Simulation summary

At the r2SCAN level, Ti3Ir2Ge3 (P-62m) shows a states at Fermi level with spin-orbit coupling of 0.44 per eV per atom.
According to r2SCAN, LaTiTeO6 (P-31c) has a states at Fermi level with spin-orbit coupling of 0.18 per eV per atom.
At the r2SCAN level, W2RhIr (Pmmm) shows a states at Fermi level with spin-orbit coupling of 0.42 per eV per atom and a cohesive energy with spin-orbit coupling of 6.93 eV/atom.
According to r2SCAN, Sc3IrGe2 (Pnma) has a states at Fermi level with spin-orbit coupling of 0.37 per eV per atom.
At the r2SCAN level, HfZrMoZn (P4mm) shows a states at Fermi level with spin-orbit coupling of 0.86 per eV per atom.
According to r²SCAN+rVV10, BaLa5Te6 (C2/m) has a states at Fermi level with spin-orbit coupling of 0.60 per eV per atom.
According to r2SCAN, Cu2Hg2SF6 (Fd-3m) has a states at Fermi level with spin-orbit coupling of 0.29 per eV per atom.
According to r²SCAN+rVV10, La3RuBi (Pm) has a states at Fermi level with spin-orbit coupling of 0.69 per eV per atom.
At the r²SCAN+U level, Cu3PtO6 (P1) shows a states at Fermi level with spin-orbit coupling of 0.22 per eV per atom.
According to r2SCAN, Pt12Zn3Ga (P4/mmm) has a states at Fermi level with spin-orbit coupling of 0.89 per eV per atom.
According to r2SCAN, HfCoRhGa (F-43m) has a states at Fermi level with spin-orbit coupling of 0.28 per eV per atom.
According to r2SCAN, Zr2Pt3 (Cmcm) has a states at Fermi level with spin-orbit coupling of 0.47 per eV per atom and a cohesive energy with spin-orbit coupling of 6.44 eV/atom.
At the r2SCAN level, TaMoAu (P21/m) shows a states at Fermi level with spin-orbit coupling of 0.65 per eV per atom.
At the r2SCAN level, TiPt2Zn2 (Cmmm) shows a states at Fermi level with spin-orbit coupling of 0.39 per eV per atom and a cohesive energy with spin-orbit coupling of 4.22 eV/atom.
At the r2SCAN level, Zr3Ir2CuZnAl2 (Amm2) shows a states at Fermi level with spin-orbit coupling of 0.42 per eV per atom and a cohesive energy with spin-orbit coupling of 5.44 eV/atom.
At the r²SCAN+rVV10 level, TlEu2Se3 (Immm) shows a states at Fermi level with spin-orbit coupling of 1.17 per eV per atom.